With r²SCAN, we obtain for Ga2AlNAs2 (space group P3m1) (with the lattice vectors of In2AlNAs2) an electronic DOS in a window of about ±0.2 eV centered on the Fermi energy of 0.106 states/eV per atom.

With GGA-PBEsol, we obtain for Y3CuZn2 intermetallic (space group P-3m1) a ΔHf of -0.30 eV atom⁻¹.